First-principles data

When a C atom (in a molecule with no bond to the surface; bonded to 3 H and O) of intact adsorbed Hf(MeCp)2Me(OMe) on (101) surface of α-cristobalite SiO2 bearing 2.4 trimethylsiloxy and 2.4 OH groups per square nanometer (0.61 nm⁻² coverage) is calculated with r²SCAN ΔSCF on r²SCAN+rVV10 geometries (remark: not checked against measurements; one of several forms of this termination), the core-level C 1s binding-energy shift (relative to C bonded to 3 H and O in gaseous Hf(MeCp)2Me(OMe)) is -1.35 eV, the initial-state part of the C 1s shift (relative to C bonded to 3 H and O in gaseous Hf(MeCp)2Me(OMe)) is -0.38 eV and the final-state (screening) part of the C 1s shift (relative to C bonded to 3 H and O in gaseous Hf(MeCp)2Me(OMe)) is -0.97 eV.